Computed values

formula; case; theory; remark; average defect-induced change in the initial-state O 1s binding energy of the same atoms [eV]
amorphous In-Ga-Zn oxide (In:Ga:Zn = 1:3:6); "12 O atoms (those within 4 Å of the defect) at an O vacancy holding one H (charge -1; as H on metal; the missing O was bonded to 1 Ga and 3 Zn; nearest metals Zn at 1.9 Å, Zn at 2.0 Å, Ga at 2.1 Å, Zn at 2.7 Å and Ga at 2.8 Å)"; DFT-r2SCAN; "not checked against measurements; a learned potential made the glass; metals trap two of the electrons, and in HSE06 such forms are almost never as stable as charge +1; without the cell's charged background, about 0.2 eV higher per unit of positive charge"; -0.07